DFT results

r2SCAN+rVV10 on rev-vdW-DF2 geometries predicts that an ordered monolayer of the phosphonic acid C11H25O3P (R-PO(OH)2 → RPO3H* + H*, R = undecyl, H* on a surface anion) on bare monoclinic HfO2(001) (remark: not checked against measurements; a small difference, which magnifies errors; at one density or more, includes a rearrangement of the surface; at one density or more, protons moved, so the layer isn't quite the equation's product) has a ΔE per added molecule (2.53 → 3.79 molecules/nm², ΔE < 0 favorable) of -3.9 eV.
transition-state theory on rev-vdW-DF2//r2SCAN+rVV10 predicts that the etch step (*Ge)GeCl3 + *Ge-Cl → *Ge-*Ge + GeCl4(g), where the two that stay were already bonded before the step (GeCl4 leaving, with a neighbour's Cl; once the site has reacted with 2 HCl) on (2×1) Ge(100) with Cl on every dimer atom, one each (surface unit cell of 1.28 nm²) (remark: r2SCAN+rVV10 missed its lab check on barriers; includes the strain of a crowded layer) has a log10 of the rate constant for crossing the barrier (in s⁻¹) at 25 °C of -2.8, a log10 of the rate constant for crossing the barrier (in s⁻¹) at 250 °C of 4.2 and a log10 of the rate constant for crossing the barrier (in s⁻¹) at 600 °C of 7.9.
PBEsol + Landauer transport gives Sn at the Σ7 (21-30)[0001] symmetric tilt grain boundary in hcp Ru (substituting for Ru, 3.28 solute atoms per nm²) (remark: the same calculation in r2SCAN missed its lab check on pure metals' clean boundaries; may not be converged) a change in specific resistance relative to the clean grain boundary of 0.296 fΩ m², an areal resistance of 0.876 fΩ m², a 1 − T̄ (T̄ = mean electron transmission probability) of 56.1 % and a Landauer conductance per unit cross-sectional area of 0.6403 ×10¹⁵ S/m².
ωB97X-D3(BJ) gives a ligand-transfer intermediate in the gas-phase reaction Al(C₂H₅)₃ + BH₃ → AlH(C₂H₅)₂ + BH₂CH₂CH₃ (S = 0, new bonds formed and old bonds not yet broken) an entropy relative to the separated reactants at 298 K and 1 bar of -165.2 J/(mol K), a length of the extra aluminum-boron bond connecting the two reaction partners of 2.15 angstrom, an Al-B MBO (additional reactant–reactant bond) of 0.34 and a Hirshfeld charge of the first reactant fragment of 0.23 e.